Calculated properties

According to r2SCAN+rVV10, amorphous Zr73Ti17Hf10 oxide (remark: a learned potential made the glass) has a dens. of 5.782 g cm⁻³, a Young's modulus E of 150 GPa, a mean cation coordination number of 6.54, a mean nearest-neighbour bond distance of 2.111 Å and a formation energy per atom (E_form) of -3.62 eV/atom. According to r2SCAN+rVV10, amorphous tin germanium zinc oxide (Ge/(Sn+Ge+Zn) = 0.27, Zn/(Sn+Ge+Zn) = 0.1) (remark: a learned potential made the glass) has a dens. of 5.979 g cm⁻³, a Young's modulus E of 106 GPa, a mean cation coordination number of 5.37, a mean nearest-neighbour bond distance of 2.002 Å and a formation energy per atom (E_form) of -1.70 eV/atom. According to a learned potential, amorphous As20Se48S32 has a dens. of 3.524 g cm⁻³, a total atomic number density of 33.61 atoms/nm³ and a mean coordination number ⟨r⟩ of 2.204. At the r2SCAN+rVV10 level, a-Ge–Se–S (33 at.% Ge, 44 at.% Se and 23 at.% S) (remark: a learned potential made the glass) shows a dens. of 3.703 g cm⁻³, a Young's modulus E of 16.4 GPa, a mean coordination of 2.65, a mean nearest-neighbour bond distance of 2.329 Å and a formation energy per atom (E_form) of -0.226 eV/atom. According to r2SCAN+rVV10, amorphous Hf75Zn25 oxide (remark: a learned potential made the glass) has a dens. of 8.869 g cm⁻³, a Young's modulus E of 132 GPa, a mean cation coordination number of 5.84, a mean nearest-neighbour bond distance of 2.079 Å and a formation energy per atom (E_form) of -3.34 eV/atom. At the r2SCAN+rVV10 level, a-Sb–Te (49 at.% Sb and 51 at.% Te) (remark: a learned potential made the glass) shows a dens. of 5.917 g cm⁻³, a Young's modulus E of 22.6 GPa, a mean coordination of 2.69, a mean nearest-neighbour bond distance of 2.903 Å and a formation energy per atom (E_form) of 0.0220 eV/atom. According to r2SCAN meta-GGA, amorphous Fe63Hf20B17 (remark: a learned potential made the glass) has a dens. of 9.582 g cm⁻³, a mean coordination of 11.8, a mean nearest-neighbour bond distance of 2.596 Å and a formation energy per atom (E_form) of -0.0284 eV/atom. According to r2SCAN+rVV10, amorphous tin aluminum indium oxide (Al/(Sn+Al+In) = 0.17, In/(Sn+Al+In) = 0.08) (remark: a learned potential made the glass) has a dens. of 6.136 g cm⁻³, a Young's modulus E of 133 GPa, a mean cation coordination number of 5.70, a mean nearest-neighbour bond distance of 2.043 Å and a formation energy per atom (E_form) of -1.96 eV/atom. At the r2SCAN+rVV10 level, a-Ge–As–Sb–Te (5 at.% Ge, 13 at.% As, 28 at.% Sb and 54 at.% Te) (remark: a learned potential made the glass) shows a dens. of 5.716 g cm⁻³, a Young's modulus E of 22.0 GPa, a mean coordination of 2.70, a mean nearest-neighbour bond distance of 2.804 Å and a formation energy per atom (E_form) of 0.0302 eV/atom. At the r2SCAN meta-GGA level, Co–Zr–B–P amorphous alloy (55 at.% Co, 20 at.% Zr, 6 at.% B and 19 at.% P) (remark: a learned potential made the glass) shows a dens. of 7.369 g cm⁻³, a mean coordination of 11.4, a mean nearest-neighbour bond distance of 2.597 Å and a formation energy per atom (E_form) of -0.383 eV/atom. According to r2SCAN meta-GGA, Fe–Ta–B amorphous alloy (63 at.% Fe, 20 at.% Ta and 17 at.% B) (remark: a learned potential made the glass) has a dens. of 10.18 g cm⁻³, a mean coordination of 12.2, a mean nearest-neighbour bond distance of 2.571 Å and a formation energy per atom (E_form) of 0.0376 eV/atom. At the r2SCAN+rVV10 level, amorphous boron silicon oxide (Si/(B+Si) = 0.36) (remark: a learned potential made the glass) shows a dens. of 2.002 g cm⁻³, a Young's modulus E of 31.7 GPa, a mean cation coordination number of 3.36, a mean nearest-neighbour bond distance of 1.475 Å and a formation energy per atom (E_form) of -2.70 eV/atom. At the r2SCAN+rVV10 level, amorphous indium zinc tin aluminum oxide (Zn/(In+Zn+Sn+Al) = 0.27, Sn/(In+Zn+Sn+Al) = 0.26, Al/(In+Zn+Sn+Al) = 0.16) (remark: a learned potential made the glass) shows a dens. of 6.021 g cm⁻³, a Young's modulus E of 114 GPa, a mean cation coordination number of 5.19, a mean nearest-neighbour bond distance of 2.045 Å and a formation energy per atom (E_form) of -1.95 eV/atom. According to r2SCAN+rVV10, amorphous Ge25Ti12Al7Te56 oxide (remark: a learned potential made the glass) has a dens. of 4.903 g cm⁻³, a Young's modulus E of 55.7 GPa, a mean cation coordination number of 4.29, a mean nearest-neighbour bond distance of 1.890 Å and a formation energy per atom (E_form) of -1.63 eV/atom. According to r2SCAN+rVV10, amorphous tin magnesium gallium oxide (Mg/(Sn+Mg+Ga) = 0.19, Ga/(Sn+Mg+Ga) = 0.05) (remark: a learned potential made the glass) has a dens. of 6.048 g cm⁻³, a Young's modulus E of 118 GPa, a mean cation coordination number of 5.65, a mean nearest-neighbour bond distance of 2.061 Å and a formation energy per atom (E_form) of -1.91 eV/atom. At the r2SCAN+rVV10 level, amorphous aluminum magnesium zirconium silicon oxide (Mg/(Al+Mg+Zr+Si) = 0.25, Zr/(Al+Mg+Zr+Si) = 0.16, Si/(Al+Mg+Zr+Si) = 0.09) (remark: a learned potential made the glass) shows a dens. of 3.496 g cm⁻³, a Young's modulus E of 127 GPa, a mean cation coordination number of 4.76, a mean nearest-neighbour bond distance of 1.912 Å and a formation energy per atom (E_form) of -3.22 eV/atom.